Computed values

Compound	Space group	System	Functional	Remark	Result
β-Si3N4	-	Pd-on-Si substitution, charge +1, spin 1/2, about Cs symmetry, nucleus: Si with 4 N at 1.71 to 1.75 Å, 3.13 Å from the atom with the most spin	r2SCAN on HSE06 geometries	-	net spin on the atom (in its Voronoi cell) 0.003 electrons
polar orthorhombic HfO2	#29	complex formed by a C-on-O substitution and a C-on-O substitution, +1 charge state, spin-1/2, at O sites with 4 and 4 Hf neighbors at average distances of 2.18 and 2.18 Å respectively, near-C1 symmetry	DFT-HSE06	the electron may be partly the host's own	net spin on all the C atoms 0.55 electrons; net spin on all the Hf atoms 0.26 electrons; net spin on all the O atoms 0.19 electrons